* Li2CdSnTe4 (space group I-4), wavelength: 10600: at 10600 nm, r2SCAN carried to HSE06's gap by Miller's rule maximum phase-matched d_eff at 10600 nm 38.69 pm/V, phase-matched second-harmonic figure of merit d_eff²/n³ at a fundamental wavelength of 10600 nm 103.8 pm²/V², powder SHG coefficient at 10600 nm 42.65 pm/V, largest nonlinear optical coefficient d at 10600 nm with all waves polarised in the same direction 58.27 pm/V
* Zn3Al2Sb2Te3 (space group P1), wavelength: 10600: at 10600 nm, r2SCAN carried to HSE06's gap by Miller's rule maximum phase-matched d_eff at 10600 nm 43.24 pm/V, phase-matched second-harmonic figure of merit d_eff²/n³ at a fundamental wavelength of 10600 nm 76.487 pm²/V², powder SHG coefficient at 10600 nm 50.06 pm/V, largest nonlinear optical coefficient d at 10600 nm with all waves polarised in the same direction 71.18 pm/V